{"compound": "Hg2Zn3SeS3Te", "space_group": "Pm", "method": "r²SCAN", "mass density [g/cm3]": 6.097, "average nearest-neighbor distance [angstrom]": 2.438, "a [angstrom]": 7.088, "b-axis length [angstrom]": 4.102, "lattice parameter c [angstrom]": 17.03, "cell angle beta (conventional cell) [deg]": 97.99}
{"compound": "Cu3AsSe4", "space_group": "Pmn21", "system": "neutral Cu vacancy (site 1 of 2), 32-atom cell", "method": "HSE", "electronic DOS in a window of about ±0.4 eV centered on the Fermi energy [states/eV per atom]": 0.228}
{"compound": "Ta₄Mo", "system": "(100) slab, ~11 Å thick ({210} of the parent cubic lattice), outermost Ta replaced by Ni", "method": "HSE", "calculated E_gap [eV]": 0.00}
{"compound": "SrYAgSe3", "space_group": "C2/m", "system": "neutral Ag vacancy, 36-atom cell, from the pure elements", "method": "PET-OMat-S (machine-learned potential)", "E_form [eV]": 0.16}
{"compound": "delta-FeAl₃Si₂", "space_group": "Pbcn", "method": "HSEsol", "electronic DOS in a window of about ±0.4 eV centered on the Fermi energy [states/eV per atom]": 0.206}
{"compound": "triclinic TiMo₃Se₇Te", "space_group": "P1", "system": "Cl incorporated on the Se sublattice (site 3 of 7), 1 in every 14 substituted", "method": "OFR2", "electronic DOS in a window of about ±0.4 eV centered on the Fermi energy [states/eV per atom]": 0.381}
{"compound": "YI₃", "system": "neutral I monovacancy (2-fold site) in a sheet, calculated in a cell of 32 atoms", "method": "HISS", "remark": "doubtful", "EA [eV]": 3.48}
{"compound": "tetragonal Hf₂Si", "space_group": "I4/mcm", "system": "Ga incorporated on the Hf sublattice, 1 in every 16 substituted", "method": "GGA-PBEsol", "electronic DOS in a window of about ±0.4 eV centered on the Fermi energy [states/eV per atom]": 0.524}
{"compound": "tetragonal RhNiP", "space_group": "P4/nmm", "method": "BEEF-vdW", "electronic DOS in a window of about ±0.2 eV centered on the Fermi energy [states/eV per atom]": 0.148}
{"compound": "orthorhombic Pt₃Pd₁₃", "space_group": "Amm2", "system": "Zn incorporated on the Pd sublattice (site 2 of 7), 1 in every 26 substituted", "method": "r2SCAN+SOC", "electronic DOS in a window of about ±0.4 eV centered on the Fermi energy [states/eV per atom]": 1.419}
{"compound": "tetragonal TaCuAl₂", "space_group": "P4/mmm", "method": "HSE", "electronic DOS in a window of about ±0.4 eV centered on the Fermi energy [states/eV per atom]": 0.191}
{"compound": "tetragonal Mn₂CoPtNi₂Al₂", "space_group": "P4̄m2", "method": "r²SCAN", "remark": "doubtful: it relaxed to a cell whose proportions differ from the given one's by over 8%", "electronic DOS in a window of about ±0.4 eV centered on the Fermi energy [states/eV per atom]": 0.325, "spin polarization ratio near the Fermi energy [%]": 2.83, "largest on-site spin moment [μ_B]": 3.717}